Q: What does GGA-PBE give for Ti3Si (#223)?
A: The E_f is -0.45 eV per atom.

Task: estimate the r2SCANh result for KNO (P-1).
Answer: E_f -0.83 eV per atom

Task: estimate the r2SCAN+U result for MnV6O7 (P-3m1).
Answer: E_f -2.06 eV per atom

Task: estimate the r2SCAN+D3 result for MgVO2(OH)2 (P21212).
Answer: E_f -2.17 eV per atom